Calculated properties

r2SCAN+rVV10 run on CdCu2GeSSe3 (space group Cm), (001) face finished: γ_surf = 0.46 J/m²
r2SCAN run on O7Y2Zr2 pyrochlore, (211) face finished: γ_surf = 1.66 J/m²
r2SCAN run on Rh3Sc2Sn (space group P-3m1) finished: mass per unit volume = 8.71 g/cm³, E_hull (compound itself excluded from the hull) = 15 meV atom⁻¹, E_coh per atom = 5.58 eV/atom, DOS(E_F) = 0.72 per eV per atom
r2SCAN run on Ac2CaS4 (space group I-42d) finished: net magnetic moment μ = 0.00 μB/atom
r2SCAN run on CPTi2 (space group P6_3/mmc) finished: enthalpy of formation = -1.13 eV/atom
r2SCAN+D4 run on Te3Ti (space group P2_1/m), (10-1) face finished: γ_surf = 0.20 J/m²
r2SCAN run on Ru2Y5 (space group C2/c) finished: incompressibility = 62 GPa
r2SCAN+rVV10 run on Mo2O6V (space group P4_2/mnm) finished: largest site-resolved magnetic moment = 1.12 μB, net magnetization = 0.00 T, energy of the lowest non-ferromagnetic order relative to the ferromagnetic state = -20 meV per magnetic atom